Crystal & System & Theory & Energy relative to the unstrained cell [meV/atom] & Uniaxial stress, positive in tension [GPa] \\
\hline
orthorhombic barium metaplumbate & -0.5% uniaxial strain parallel to [100] & PBEsol & 0.231 & -0.776 \\